Calculated properties

| crystal | space group | system | method | remark | result |
|---|---|---|---|---|---|
| delafossite CoO2Pt | - | under biaxial strain of +4.5% in the (0001) plane | PBE+U | - | strain-induced change in total energy 47.87 meV atom⁻¹; ⟨σ_∥⟩ (tension positive) 15.24 GPa |
| zinc-blende ZnO | - | +2% uniaxial deformation along [001], cell otherwise fixed | PBE+D3(BJ) | - | strain-induced change in total energy 2.707 meV atom⁻¹; uniaxial stress (tension positive) 3.201 GPa |
| Au | Fm-3m | +3% biaxial strain in the (110) plane, other dimensions held | BLYP | doubtful | strain-induced change in total energy 22.97 meV atom⁻¹ |
| face-centered cubic iridium | - | under biaxial strain of +1.5% in the (001) plane | GFN1-xTB (tight binding) | - | strain-induced change in total energy 7.736 meV atom⁻¹; ⟨σ_∥⟩ (tension positive) 5.147 GPa |
| trigonal B2NP | P3m1, No. 156 | uniaxially strained by +2.4% along [1-100] | PET-OMAD-S (machine-learned potential) | - | strain-induced change in total energy 5.050 meV atom⁻¹; uniaxial stress (tension positive) 7.134 GPa |
| tetragonal HgMgS2 | P-4m2, No. 115 | under biaxial strain of -2% in the (001) plane | DFT-LDA | - | strain-induced change in total energy 2.909 meV atom⁻¹; ⟨σ_∥⟩ (tension positive) -1.013 GPa |
| cubic Na3SbSe4 | I-43m | +1.5% biaxial strain in the (001) plane | revPBE | - | strain-induced change in total energy 1.147 meV atom⁻¹; ⟨σ_∥⟩ (tension positive) 0.411 GPa |
| zinc-blende InP | F-43m | -1% uniaxial strain along [111] | GFN1-xTB (tight binding) | - | strain-induced change in total energy 0.693 meV atom⁻¹; uniaxial stress (tension positive) -0.848 GPa |
| BaMg2Sb2 | P-3m1 | +0.8% biaxial strain in the (0001) plane | GGA-PBEsol | - | strain-induced change in total energy 1.002 meV atom⁻¹; ⟨σ_∥⟩ (tension positive) 0.643 GPa |
| Mg3Sb2 | P-3m1 | +1.5% biaxial strain in the (0001) plane | GGA-PBE | - | strain-induced change in total energy 3.469 meV atom⁻¹; ⟨σ_∥⟩ (tension positive) 1.310 GPa |
| rock-salt barium sulfide | - | under biaxial strain of +2% in the (001) plane | PET-OMAD-S (machine-learned potential) | - | strain-induced change in total energy 8.241 meV atom⁻¹; ⟨σ_∥⟩ (tension positive) 1.937 GPa |
| tetragonal GeSiSn2 | P-4m2, No. 115 | +3% uniaxial deformation along [001], cell otherwise fixed | RPBE | - | strain-induced change in total energy 6.273 meV atom⁻¹; uniaxial stress (tension positive) 2.259 GPa |
| MgZnO2 | P-6m2 | -3% biaxial strain in the (0001) plane, other dimensions held | CHGNet 0.3.0 (machine-learned potential) | - | strain-induced change in total energy 21.28 meV atom⁻¹; ⟨σ_∥⟩ (tension positive) -10.90 GPa |
| trigonal BGaP2 | P3m1, No. 156 | (0001)-plane biaxial strain: +3%, cell clamped out of plane | GGA-PBEsol | - | strain-induced change in total energy 21.19 meV atom⁻¹; ⟨σ_∥⟩ (tension positive) 7.154 GPa |
| cubic zinc selenide | - | under biaxial strain of +1% in the (001) plane | GGA-PBE | - | strain-induced change in total energy 0.997 meV atom⁻¹; ⟨σ_∥⟩ (tension positive) 0.717 GPa |
| GaBAs2 | P-4m2 | -2.4% uniaxial strain along [110] | GGA-PBE | - | strain-induced change in total energy 3.885 meV atom⁻¹; uniaxial stress (tension positive) -2.737 GPa |
| tetragonal AsB2N | P-4m2, No. 115 | under biaxial strain of -2% in the (001) plane | GFN1-xTB (tight binding) | - | strain-induced change in total energy 11.17 meV atom⁻¹; ⟨σ_∥⟩ (tension positive) -9.677 GPa |
| zinc-blende ZnS | F-43m, No. 216 | uniaxially strained by -1.6% along [111] | PBE+D3(BJ) | - | strain-induced change in total energy 1.681 meV atom⁻¹; uniaxial stress (tension positive) -1.609 GPa |
| ringwoodite (magnesium orthosilicate) | - | uniaxially strained by +2.4% along [001] | rigid-ion Morse (force field) | - | strain-induced change in total energy 3.647 meV atom⁻¹; uniaxial stress (tension positive) 4.904 GPa |
| SrGaGeH | P3m1 | +2% biaxial strain in the (0001) plane | PET-MAD-S 1.6 (machine-learned potential) | - | strain-induced change in total energy 5.827 meV atom⁻¹; ⟨σ_∥⟩ (tension positive) 2.398 GPa |
| InGaN2 | R3m | +1.2% uniaxial strain along [0001] | GFN1-xTB (tight binding) | - | strain-induced change in total energy 0.769 meV atom⁻¹; uniaxial stress (tension positive) 1.418 GPa |
| B3 aluminum phosphide | - | (001)-plane biaxial strain: +3%, cell clamped out of plane | GFN1-xTB (tight binding) | - | strain-induced change in total energy 17.15 meV atom⁻¹; ⟨σ_∥⟩ (tension positive) 4.008 GPa |
| ScAlN2 | P-4m2 | -0.75% biaxial strain in the (100) plane | PET-OMat-S (machine-learned potential) | - | strain-induced change in total energy 1.356 meV atom⁻¹; ⟨σ_∥⟩ (tension positive) -2.343 GPa |
| zinc-blende GaP | F-43m | +2.4% biaxial strain in the (001) plane | PET-OMAD-S (machine-learned potential) | - | strain-induced change in total energy 8.158 meV atom⁻¹; ⟨σ_∥⟩ (tension positive) 2.672 GPa |
| rock-salt yttrium arsenide | - | under biaxial strain of -1.5% in the (001) plane | PET-OMat-S (machine-learned potential) | - | strain-induced change in total energy 6.974 meV atom⁻¹; ⟨σ_∥⟩ (tension positive) -3.117 GPa |
| alpha-titanium | P6_3/mmc, No. 194 | under biaxial strain of -2.4% in the (0001) plane | GFN1-xTB (tight binding) | - | strain-induced change in total energy 18.78 meV atom⁻¹; ⟨σ_∥⟩ (tension positive) -7.194 GPa |
| CsCl-type MgPd | Pm-3m | +2% biaxial strain in the (001) plane, other dimensions held | PET-OMAD-S (machine-learned potential) | - | strain-induced change in total energy 7.035 meV atom⁻¹; ⟨σ_∥⟩ (tension positive) 3.470 GPa |
| cubic gold(I) sulfide | Pn-3m, No. 224 | under biaxial strain of +2% in the (001) plane | MACE-MPA-0 (machine-learned potential) | - | strain-induced change in total energy 0.189 meV atom⁻¹; ⟨σ_∥⟩ (tension positive) 0.146 GPa |
| trigonal AlGa2N3 | P3m1, No. 156 | under biaxial strain of +3% in the (0001) plane | MACE-MPA-0+D3(BJ) (machine-learned potential) | - | strain-induced change in total energy 24.63 meV atom⁻¹; ⟨σ_∥⟩ (tension positive) 11.43 GPa |
| Li | Im-3m | -1.6% biaxial strain in the (001) plane | MEAM (force field) | - | strain-induced change in total energy 0.617 meV atom⁻¹; ⟨σ_∥⟩ (tension positive) 0.005 GPa |
| rhombohedral LiS2Sc | R-3m, No. 166 | uniaxially strained by +2.25% along [1-100] | PET-MAD-S 1.6 (machine-learned potential) | - | strain-induced change in total energy 3.380 meV atom⁻¹; uniaxial stress (tension positive) 2.663 GPa |
| NaN3 | R-3m | +2% uniaxial strain along [0001] | PET-OMAD-S (machine-learned potential) | - | strain-induced change in total energy 1.271 meV atom⁻¹; uniaxial stress (tension positive) 1.406 GPa |